{"formula": "amorphous indium-gallium oxide (3:1 In:Ga)", "case": "O atom (neighbours In at 2.10 Å (which has 5 O), In at 2.13 Å (6 O), In at 2.14 Å (5 O); 2.3 Å from the defect) at interstitial H (charge -1; as H on metal; nearest metals Ga at 1.6 Å, In at 2.3 Å, In at 3.0 Å, Ga at 3.4 Å and In at 3.5 Å)", "xc": "HSE06 on r2SCAN geometries", "remark": "such values missed their lab check; a learned potential made the glass; usually not the lowest form at this charge; includes a lasting rearrangement of the glass", "¹⁷O quadrupolar coupling constant C_Q [MHz]": 4.19, "EFG tensor asymmetry": 0.30}